| Crystal | Symmetry | Method | Average DOS within approximately ±0.2 eV of the Fermi level [states/eV per atom] | Spin polarisation of the electronic states near the Fermi level [%] | Largest atomic spin magnetic moment [Bohr magnetons] |
|---|---|---|---|---|---|
| B2 MnNi | Pm-3m | DFT (PBEsol) | 0.778 | -65.10 | 3.419 |